Computed values

formula	space group	theory	formation energy from the elements [eV per atom]
magnesium metastannate (MgSnO3)	I4/mcm, tetragonal	LDA	-2.1
Li2TaPO6	R-3, rhombohedral	PBE	-2.3